First-principles data

| formula | space group | system | theory | remark | result |
|---|---|---|---|---|---|
| cubic SnO2 | Pa-3 | Mo at the Sn position, Mo doping level: 12.5% | r²SCAN | - | total spin magnetic moment of the cell 1.969 μ_B; largest on-site spin moment 1.298 μ_B |
| Cd8Te3Se4S | P3m1 | - | r²SCAN | - | D_calc 5.508 g/cm³; mean nearest-neighbor separation 2.657 Å; length of lattice vector a 8.859 Å; c lattice constant 7.231 Å; average distance d_avg from S to the 4 nearest atoms 2.569 Å; average distance d_avg from Te to the 4 nearest atoms 2.809 Å |
| CdHg3STe3 | R3m | In at the Cd position, 1/4 substitution | r²SCAN | - | length of lattice vector a 9.103 Å; c lattice constant 11.10 Å; average distance from the dopant site to its 4 nearest neighbors 2.758 Å; relative change in volume per atom 1.024 % |
| Bi6As2SbS11 | Cm | mid pair | PET-OMat-S+D3(BJ) (machine-learned potential) | doubtful: the cell's symmetry or starting geometry may have kept it from a lower structure | E_int of the pair (< 0 for attraction) -0.361 eV |
| CsI2Br | Pnma | (001) slab, d_slab = 14.5 Å | HSEsol | - | calculated band-gap energy 2.88 eV |
| Mo4SSe2Te5 | Cm | N at the Se position (site 2 of 2), 1/4 substitution | HSE | doubtful | total spin magnetic moment of the cell 0.500 μ_B; largest on-site spin moment 0.185 μ_B |
| Lu2Sc2Cu4O4SeS3 | I4mm | - | r²SCAN | doubtful: the cell and its end members may not have kept one structure | formation energy referenced to the P4mm phases of LuScCu2O2Se2 and LuScCu2O2S2 3.820 meV atom⁻¹ |
| TiBi2 | Fddd | - | r²SCAN | - | DOS within ~0.4 eV of E_F 0.529 states/eV per atom |